Calculated properties

Within HSE06@PBE, a 2D slab of InGaSeTe [R3m, #160] (2 ML) (remark: doubtful) is found to have a conduction band minimum below the vacuum level of 4.29 eV.

Within PBEsol+D3, the Zn3SeTe2(11-20) surface [P3m1, #156] (d_slab = 4.3 Å) is found to have a conduction band minimum below the vacuum level of 2.87 eV.

the α-Ga2O3(0001) surface (d_slab = 9.0 Å) was studied in revPBE, where its conduction band minimum below the vacuum level equals 3.79 eV. As measured, Ga2O3 (C2/m) has an electron affinity of 4 eV.

A sheet of Bi2Sb2S3Te3 was studied in WC (remark: doubtful), where its conduction band minimum below the vacuum level equals 5.08 eV.